At the r²SCAN level, a carbon substitutional on oxygen complexed with hydrogen at an interstitial site in HfO<sub>2</sub> (space group No. 29) (charge -3, at a 4-fold site of O, C1 symmetry, local vibrational mode: the 2nd highest of 4) shows a harmonic vibrational wavenumber of 1286 1/cm and an ω<sub>harm</sub> (defect H → D) of 936 1/cm. According to r2SCAN with semicore states, a Ga atom (bonded to 4 O at 1.81 to 1.89 Å) (the highest in coupling of 4 such) in low-density amorphous InGaZnO<sub>4</sub> (4.75 g/cm³) (no defects, quench #8) (remark: such values missed their lab check; a learned potential made the glass) has a NQCC C_Q for Ga-71 of 21.9 MHz. At the RPBE//rev-vdW-DF2 level, the elementary step CCHCHCCCO* + * → CCHCHCC* + CO* on Ir(211) shows an activation energy from the adsorbed reactant of 0.02 eV. According to rev-vdW-DF2, lone Co atom on a substrate-free pristine 1H-NbS<sub>2</sub> single layer (remark: not checked against measurements; assumes that the spin changes freely) has a trans-sheet penetration energy barrier measured from the as-landed position of 1.93 eV. According to scalar-relativistic ωB97M-V, the hydrogen–indium neutral-atom pair in isolation (collision: head-on, energy: CM frame, electronic state: lowest found) (remark: not checked against measurements) has a r<sub>min</sub> at 1 eV of 1.232 angstrom, a r<sub>min</sub> at 3 eV of 1.145 angstrom, a r<sub>min</sub> at 10 eV of 0.970 angstrom, a r<sub>min</sub> at 30 eV of 0.753 angstrom, a r<sub>min</sub> at 100 eV of 0.522 angstrom and a r<sub>min</sub> at 300 eV of 0.3525 angstrom. At the GGA-PBEsol level, a pseudomorphic Pt film on Rh(111) (remark: the same calculation in r2SCAN+rVV10 missed its lab check on wetting) shows a wetting energy per atom for monolayer 1 (relative to unstrained bulk metal, negative if wetting is favorable) of -0.38 eV, a formation energy per atom of monolayer 2 relative to the unstrained bulk metal of 0.06 eV, a formation energy per atom of monolayer 3 relative to the unstrained bulk metal of 0.07 eV, a surface energy change Δγ at 1 ML, with the film metal referenced to its bulk of -0.97 J/m² and a burial energy per atom of the first monolayer, below the substrate's top layer of 0.46 eV. At the ωB97M-V//r2SCAN+rVV10 with a CCSD(T) cluster correction level, the etch step (*O)2Si(OH)2 + HCl(g) → (*O)SiCl(OH)2 + *OH (HCl breaking the Si-O back bond) on amorphous SiO<sub>2</sub> (4.1 OH/nm²) (one Si at the site coordinated before the step to O at 1.60, 1.63, 1.64 and 1.64 Å, 1.45 nm² simulation cell) (remark: not checked against measurements; one patch of a glass that a learned potential made; one site of one small amorphous model; the surface is metastable, as it has a lower form) shows a pre-reaction adsorption energy, negative for a bound state of -0.31 eV and a reaction energy referenced to the separated reactants of 0.12 eV. According to LDA, P21/c-phase ZrO<sub>2</sub> with 6.25% of cation sites La, 6.25% of cation sites Gd and 3.12% of O sites vacant to compensate charge (fully relaxed, single Zr<sub>28</sub>La<sub>2</sub>Gd<sub>2</sub>O<sub>62</sub> SQS) (remark: not checked against measurements) has a mean electronic dielectric constant of 5.18. According to RPBE on r2SCAN geometries, a single interstitial In atom in a-Ta<sub>36</sub>Si<sub>14</sub>N<sub>50</sub> (starting positions at the largest voids, after relaxation, mean over sites) (remark: not checked against measurements; a learned potential made the glass; the glass settled further at some sites) has an incorporation energy with respect to bulk In of 1.85 eV. At the RPBE level, diffusion of the Si self-interstitial along the coincidence interface of tetragonal WSi2(110) with Ta-terminated WC-type TaN(0001) (4:9 lattice match, 0.2° rotation, strains of 3.1% and 2.3% in TaN) (remark: the same calculation in r2SCAN missed its lab check; an idealized interface) shows a ΔE<sub>seg</sub> (reference: same defect in bulk WSi<sub>2</sub>, negative = segregation favored) of -3.12 eV. At the HSE06 ΔSCF on r2SCAN geometries level, gold at a substitutional site complexed with oxygen at an interstitial site in c-Si (charge -1, atom: Au with 4 Si at 2.36 to 2.39 Å and 1 O at 2.89 Å, part of the defect) (remark: such values missed their lab check, which had only other elements; the reference defect: the ground state's spin is unsure; one k-point can split like atoms by about 0.3 eV; the frozen core may make Au's shifts too large) shows an Au 4f XPS chemical shift vs. Au on the Si site (q = -1) of 0.09 eV. At the LAK on r2SCAN geometries level, the 96 O atoms in amorphous multicomponent oxide with In, Ga and Zn cations in a mole ratio of 3:1:2 (no defects, quench #7) (remark: such values missed their lab check; a learned potential made the glass) shows a mean absolute ¹⁷O quadrupolar coupling constant C_Q over all sites of 2.88 MHz, a site-averaged magnitude of the ¹⁷O NMR quadrupolar coupling C_Q (29 sites with 3 metal atoms in the first coordination shell) of 3.95 MHz and a site-averaged magnitude of the ¹⁷O NMR quadrupolar coupling C_Q (67 sites with 4 metal atoms in the first coordination shell) of 2.41 MHz.